DFT results

La(001) on SrF2(111) (fluorite structure)
functional: r2SCAN+rVV10 with HSE06 band edges
Schottky barrier Φn: 1.63 eV

NbC (100) [Fm3̄m]/AlSb (100) [F4̄3m]
functional: r2SCAN+rVV10
remark: this method failed a lab check: work of separation
ideal work of separation: 1.33 J m-2

CaF₂ (111) [Fm3̄m] deposited on BiO₂ (111) [C2/c]
functional: r2SCAN+rVV10 with HSE06 band edges
hole barrier from the film into the substrate: -2.17 eV
electron barrier from the substrate into the film: 5.01 eV

Zn (0001) [P6₃/mmc]/Sb₂Se₃ (100) [Pnma]
functional: r2SCAN+rVV10
remark: this method failed a lab check: work of separation
ideal work of separation: 0.346 J m-2

interface of NaSbO₃ with SrTiO₃ (substrate: SrTiO₃(001))
functional: a dielectric-dependent hybrid + spin-orbit coupling
remark: this method failed a lab check: barrier for electrons
electron barrier from the first layer into the second layer: 1.22 eV

LaOCl (001) [P4/nmm]/PrOI (001) [P4/nmm], fit 2
functional: r2SCAN+rVV10
ideal work of separation: 0.174 J m-2
minimum distance across the interface d_min: 3.55 angstrom
interfacial dipole shift: 0.130 eV

interface of Ga₀.₃₁₂₅In₀.₆₈₇₅As with Al₀.₇₅In₀.₂₅As (substrate: In₀.₂₅Ga₀.₇₅As(001))
functional: HSE06 + spin-orbit coupling
electron barrier from the first layer into the second layer: 0.900 eV
hole barrier from the first layer into the second layer: 0.527 eV
computed band gap Eg of the first layer: 0.505 eV
computed band gap Eg of the second layer: 1.93 eV

Fe₂O₃ (0001) [R3̄c]/ZnGeO₃ (0001) [R3̄]
functional: r2SCAN+rVV10
ideal work of separation: 2.26 J m-2
minimum distance across the interface d_min: 2.16 angstrom
interfacial dipole shift: -0.563 eV

ZrB₃ [R3̄m]
functional: r²SCAN
bulk modulus: 194 GPa

NbPd₃ (001) [I4/mmm]/NaCl (100) [Fm3̄m]
functional: r2SCAN+rVV10
minimum distance across the interface d_min: 2.66 angstrom
interfacial dipole shift: 2.54 eV

CdF₂ (110) [Fm3̄m]/LaTaO₄ (100) [P2₁/c]
functional: r2SCAN+rVV10
ideal work of separation: 1.89 J m-2
minimum distance across the interface d_min: 2.21 angstrom
interfacial dipole shift: 0.0480 eV

interface of In₀.₁₈₇₅Ga₀.₈₁₂₅As₀.₆₈₇₅Sb₀.₃₁₂₅ with Al₀.₅₆₂₅Ga₀.₄₃₇₅As₀.₃₇₅Sb₀.₆₂₅ (substrate: InP(001))
functional: HSE06 + spin-orbit coupling
electron barrier from the first layer into the second layer: 0.795 eV
hole barrier from the first layer into the second layer: 0.00571 eV
computed band gap Eg of the first layer: 0.569 eV
computed band gap Eg of the second layer: 1.37 eV